Calculated properties

lutetium aluminum gallium boride Lu2AlGaB8 [Amm2, #38] / vdW-DF-C09 (remark: doubtful: it includes the strain energy of another functional's geometry) / formation energy referenced to the Cmmm phases of LuAlB4 and LuGaB4: 1.772 meV atom⁻¹